Formula; Symmetry; System; Theory; Result
Nb3S4; P63/m; As_Nb center, site fraction 1/12; r2SCAN; near-Fermi-level density of states (DOS, window half-width ≈ 0.4 eV) 0.400 states/eV per atom
La2Rh2Pd4B; P4/mmm; -; HSE12s; near-Fermi-level density of states (DOS, window half-width ≈ 0.4 eV) 0.147 states/eV per atom
TiNi6Si3Ge; Amm2; -; r2SCAN; "near-Fermi-level density of states (DOS, window half-width ≈ 0.4 eV) 0.522 states/eV per atom; formation energy referenced to the P-6m2 phases of Ni6TiGe4 and Ni6TiSi4 -5.739 meV per atom"
WPdNi6; P4/mmm; -; HSEsol; near-Fermi-level density of states (DOS, window half-width ≈ 0.4 eV) 0.372 states/eV per atom
Sn3Sc5; P63/mcm; H_i^× center, 32 atoms per supercell; PBEsol; near-Fermi-level density of states (DOS, window half-width ≈ 0.4 eV) 0.731 states/eV per atom
fluorite-type PtAl2; Fm-3m; Ag substituting for Al, 1 in 16; PBEsol; near-Fermi-level density of states (DOS, window half-width ≈ 0.4 eV) 0.394 states/eV per atom
CaRhAsF; P4/nmm; neutral F vacancy, 32-atom cell; r²SCAN+SOC; near-Fermi-level density of states (DOS, window half-width ≈ 0.4 eV) 0.445 states/eV per atom
Ir2Lu2O7 pyrochlore; -; Va_O^× center (next to 2 Ir), 44 atoms per supercell; optPBE-vdW; near-Fermi-level density of states (DOS, window half-width ≈ 0.4 eV) 0.503 states/eV per atom